C$_8$H$_9$NOS (P-1), at 1.5 GPa by LDA → calculated lowest direct band-gap energy E$_{dir}$ 3.304 eV
Hf$_6$PbAs$_2$ (P3) by SOGGA → N(E) within ~0.4 eV of E$_F$ 0.527 states/eV per atom
Ni$_3$AuSn$_2$Sb (Cm) by r²SCAN → N(E) within ~0.2 eV of E$_F$ 0.455 states/eV per atom
TaW3Ir2 (Cmmm) by MACE-MPA-0 (machine-learned potential) (remark: without LO-TO splitting) → highest Γ-point phonon frequency 187 cm-1
TlSbP$_2$S$_6$ (P2$_1$) by r²SCAN → effective mass of electrons 1.06 mₑ
BaZrPd$_2$Sb$_2$ (P-3m1), +3% biaxial strain in the (0001) plane, other dimensions held by r²SCAN → average nearest-neighbor distance 2.960 angstrom, shortest Sb–neighbor distance in the first coordination shell 2.808 angstrom, longest Sb bond length in the first coordination shell 3.595 angstrom
chalcopyrite cadmium tin phosphide (I-42d), -1% biaxial strain in the (100) plane by r²SCAN → directional harmonic mean hole mass ⟨1/m$_h$*⟩⁻¹ 0.156 mₑ, strain energy 1.520 meV atom⁻¹, average in-plane normal stress (+ tensile, − compressive) -0.895 GPa
B20 cobalt monosilicide (P2$_1$3) by LDA → ΔH$_f$ -0.76 eV per atom; vs observed: formation enthalpy = -100.5 kJ/mol (cubic)
BaSrCa$_2$Se$_8$ (P422) by PBEsol+D3(BJ) → directional harmonic mean hole mass ⟨1/m$_h$*⟩⁻¹ 0.411 mₑ
Zr$_5$TaSi$_4$ (P4/m) by BEEF-vdW → N(E) within ~0.2 eV of E$_F$ 0.638 states/eV per atom
mercury selenide (P6$_3$/mmc) by r²SCAN → ΔH$_f$ -0.13 eV per atom; vs observed: HgSe (sphalerite, F-43m): formation enthalpy = -58.6 kJ/mol
MgHfZn (P4/nmm) by LDA → N(E) within ~0.2 eV of E$_F$ 0.561 states/eV per atom
Hf$_3$Co (Cmcm) by r2SCAN+rVV10 → N(E) within ~0.2 eV of E$_F$ 1.174 states/eV per atom
MgZnLa2Ge2 (Immm) by optB86b-vdW (remark: doubtful: it includes the strain energy of another functional's geometry) → ΔH$_f$ -0.64 eV per atom
Ca$_2$LaInSi (I4mm) by PET-MAD-S 1.6 (machine-learned potential) → ΔH$_f$ -0.46 eV per atom
Sr6Pt2Au (P-31m), +1.2% biaxial strain in the (0001) plane by optB88-vdW → cell volume per atom 38.4 Å^3/atom
CuPdNi$_2$Al$_2$ (Amm2) by MACE-MPA-0 (machine-learned potential) → cell volume per atom 12.7 Å^3/atom
InAl$_4$As$_4$Sb (R3m) by r²SCAN → cell volume per atom 25.2 Å^3/atom
C$_{12}$H$_{30}$I$_4$N$_2$ (C2/m), at 3 GPa by PBEsol (remark: doubtful: the cell isn't fully relaxed) → lowest ω$_{opt}$(Γ) (< 0 if imaginary) 32.85 cm-1, average ε$_∞$ 4.131, static refractive index n(0) averaged over directions 2.033
HfPt$_2$Se$_4$Te$_2$ (Cm), +1% biaxial strain in the (001) plane by r2SCAN+D3(BJ) → cell volume per atom 24.6 Å^3/atom
CsRbOsCl$_4$Br$_2$ (I-4m2) by LDA → calculated band gap 0.00 eV
MoPt$_3$ (Pm-3m), -0.75% biaxial strain in the (001) plane by HSE06 → magnetization M 0.56 μ_B/atom
Ta$_2$WFe (P4/mmm), spins alternating (001) planes by r²SCAN (remark: doubtful: it includes the strain energy of another functional's geometry) → relative energy vs. the run started from ferromagnetic order 26.12 meV per Fe atom
palmierite-type K$_2$PbMo$_2$O$_8$ by revTPSS (remark: doubtful) → effective mass of electrons 1.51 mₑ
Na2MnSnSe4 (I-4), +2.4% uniaxial strain along [001], other dimensions held by PET-OMat-S (machine-learned potential) (remark: doubtful: it relaxed to a cell whose proportions differ from the given one's by over 8%) → strain energy 1.120 meV atom⁻¹, uniaxial normal stress (compression negative) 0.476 GPa
HfCo2Ga (Pm-3m) by PBEsol+DMFT → largest paramagnetic-state d-shell local moment at long times 0.327 Bohr magnetons, instantaneous d-shell moment (maximum over sites) 1.426 Bohr magnetons, quasiparticle mass renormalisation 1.543
NaAgC2 (P42/mmc) by HSE06 → calculated lowest direct band-gap energy E$_{dir}$ 3.244 eV
CaRu2BPb2 (P4/mmm) by HSEsol → calculated band gap 0.00 eV
Cu$_3$Ga (Fm-3m) by r²SCAN → elastic stiffness coefficient c$_{44}$ 101.2 GPa, Hill-averaged Poisson ratio 0.393
TiTaCo6 (Fm-3m) by PBEsol → cell volume per atom 11.3 Å^3/atom
Fe4Sb5O13 (P-1) by PBEsol (remark: not the ground state) → cell volume per atom 14.3 Å^3/atom
TaRhAu (I4mm) by PET-OMat-S (machine-learned potential) → cell volume per atom 16.6 Å^3/atom